DFT results

Crystal, Symmetry, Case, Theory, Remark, Result
Lu2ZnNi2, Immm, -, r2SCAN, -, density of electronic states g(E) within roughly 0.2 eV on either side of the Fermi level 0.547 states/eV per atom
CoLa2MnO6, R-3, -, WC, -, density of electronic states g(E) within roughly 0.2 eV on either side of the Fermi level 0.520 states/eV per atom; spin polarisation near the Fermi level -89.11 %; maximum site-projected spin moment 2.834 μB
Cu₂MnGeSe₄, "I4̄2m, tetragonal", -, LDA, -, density of electronic states g(E) within roughly 0.2 eV on either side of the Fermi level 0.167 states/eV per atom; spin polarisation near the Fermi level 10.43 %; maximum site-projected spin moment 4.052 μB
TlFeSe₂, "C2/m, monoclinic", -2% uniaxial strain along [010], r2SCAN, not the ground state; doubtful, density of electronic states g(E) within roughly 0.2 eV on either side of the Fermi level 0.721 states/eV per atom; E_strain 3.029 meV per atom; tension-positive uniaxial stress -1.922 GPa